Calculated properties

1. intermetallic YCoZn4 (space group Pmma, No. 51): r2SCAN meta-GGA largest magnetic moment from the spin density integrated over an atomic sphere 0.89 μB
2. CuSnTeO6 (space group C2/c, No. 15): r2SCAN+U largest magnetic moment from the spin density integrated over an atomic sphere 0.76 μB, energy of the lowest competing magnetic order relative to the lowest altermagnetic order -0.6 meV per magnetic atom
3. silver copper fluoride (AgCuF5) (space group P-1, No. 2): r2SCAN+U largest magnetic moment from the spin density integrated over an atomic sphere 0.83 μB
4. cobalt gold tin selenide (CoAuSnSe3) (space group Cmcm, No. 63): r2SCAN meta-GGA largest magnetic moment from the spin density integrated over an atomic sphere 0.82 μB, energy of the lowest competing magnetic order relative to the lowest altermagnetic order -131 meV per magnetic atom
5. Mg14ZnFeO16 (space group Pmmm): r2SCAN+U largest magnetic moment from the spin density integrated over an atomic sphere 3.43 μB
6. calcium lanthanum manganese oxide (Ca2LaMn2O7) (space group Cmcm, No. 63): r2SCAN+U largest magnetic moment from the spin density integrated over an atomic sphere 2.99 μB, energy of the lowest competing magnetic order relative to the lowest altermagnetic order -309 meV per magnetic atom
7. lanthanum cobalt ruthenium silicide (La4Co3RuSi4) (space group P-4m2, No. 115): r2SCAN meta-GGA largest magnetic moment from the spin density integrated over an atomic sphere 0.88 μB
8. uranium aluminum carbide (UAl3C3) (space group P63/mmc, No. 194): r2SCAN meta-GGA largest magnetic moment from the spin density integrated over an atomic sphere 1.93 μB, mean spin splitting ⟨ΔE_s⟩ of the filled bands (topmost 1 eV) 0.002 eV, mean spin splitting ⟨ΔE_s⟩ of the empty bands (lowest 1 eV) 0.002 eV, highest degree of spin polarisation of an electric current 0.0 %, energy of the lowest competing magnetic order relative to the lowest altermagnetic order 0.0 meV per magnetic atom
9. manganese niobium vanadium selenide (MnNbVSe4) (space group Cm, No. 8): r2SCAN meta-GGA largest magnetic moment from the spin density integrated over an atomic sphere 4.21 μB
10. Rb2ScPuTe4 (space group P2/m): r2SCAN+rVV10 largest magnetic moment from the spin density integrated over an atomic sphere 4.96 μB
11. chromium manganese gallium nitride (Cr2MnGaN) (space group Pmm2, No. 25): r2SCAN meta-GGA largest magnetic moment from the spin density integrated over an atomic sphere 3.12 μB
12. GdYScSbO7 (space group Imma): r2SCAN meta-GGA largest magnetic moment from the spin density integrated over an atomic sphere 6.86 μB, mean spin splitting ⟨ΔE_s⟩ of the filled bands (topmost 1 eV) 0.021 eV, mean spin splitting ⟨ΔE_s⟩ of the empty bands (lowest 1 eV) 0.013 eV, energy of the lowest competing magnetic order relative to the lowest altermagnetic order 0.0 meV per magnetic atom
13. sodium cadmium nickel fluoride (Na2CdNiF6) (space group P21/c, No. 14): r2SCAN+U largest magnetic moment from the spin density integrated over an atomic sphere 1.75 μB, mean spin splitting ⟨ΔE_s⟩ of the filled bands (topmost 1 eV) 0.012 eV, mean spin splitting ⟨ΔE_s⟩ of the empty bands (lowest 1 eV) 0.009 eV, energy of the lowest competing magnetic order relative to the lowest altermagnetic order -0.2 meV per magnetic atom
14. SrRuO4F (space group C2/m, No. 12): r2SCAN meta-GGA largest magnetic moment from the spin density integrated over an atomic sphere 0.36 μB
15. thallium cadmium manganese fluoride (Tl3CdMn2F9) (space group P-3m1, No. 164): r2SCAN+U largest magnetic moment from the spin density integrated over an atomic sphere 4.24 μB
16. Cr2Pd2C (space group R-3m): r2SCAN meta-GGA largest magnetic moment from the spin density integrated over an atomic sphere 1.89 μB